First-principles data

Q: What does PET-OMat-S+D3(BJ) (machine-learned potential) give for a neutral hydrogen interstitial defect (H_i) in trigonal Al3GaIn2As6 (P31m, No. 157) (36-atom cell, from the pure elements)?
A: The defect formation enthalpy ΔH_f is 1.21 eV.

Task: estimate the DFT-PBEsol result for a neutral vacancy on the rhodium sublattice (VRh) (site 2 of 4) in tetragonal Rh9MoTa2 (P4/mmm, No. 123) (48-atom cell, from the pure elements).
Answer: defect formation enthalpy ΔH_f 2.97 eV

Q: What does DFT-HSE06 give for a neutral yttrium-on-copper antisite defect (YCu) (9-fold site) in orthorhombic ZnCu2Y (Pnma, No. 62) (32-atom cell, from the pure elements) (remark: doubtful: it includes the strain energy of another functional's geometry)?
A: The defect formation enthalpy ΔH_f is 2.06 eV.

Task: estimate the DFT-HSE06 result for a neutral Ga vacancy in InGaAs2 (P-4m2) (32-atom cell, from the pure elements) (remark: doubtful: it includes the strain energy of another functional's geometry).
Answer: defect formation enthalpy ΔH_f 4.22 eV

Task: estimate the DFT (LDA) result for a neutral nickel-on-arsenic antisite defect (NiAs) (5-fold site) in tetragonal CuNi4Y2As3 (P-4m2, No. 115) (30-atom cell, from the pure elements) (remark: doubtful: it includes the strain energy of another functional's geometry).
Answer: defect formation enthalpy ΔH_f 2.73 eV

Task: estimate the DFT-HSE06 result for a neutral hydrogen interstitial defect (H_i) in monoclinic ZrPbTl2S4 (C2/c, No. 15) (32-atom cell, from the pure elements) (remark: doubtful: it includes the strain energy of another functional's geometry).
Answer: defect formation enthalpy ΔH_f 1.72 eV

Q: What does DFT (LDA) give for a neutral aluminum-on-arsenic antisite defect (AlAs) (next to 1 Al and 3 In) in orthorhombic Al3In4As7 (Imm2, No. 44) (28-atom cell, from the pure elements) (remark: doubtful: it includes the strain energy of another functional's geometry)?
A: The defect formation enthalpy ΔH_f is 2.39 eV.

Task: estimate the DFT-HSE06 result for a neutral gallium-on-tin antisite defect (GaSn) in monoclinic SnGaMgN3 (Cc, No. 9) (36-atom cell, from the pure elements) (remark: doubtful: it includes the strain energy of another functional's geometry).
Answer: defect formation enthalpy ΔH_f 1.14 eV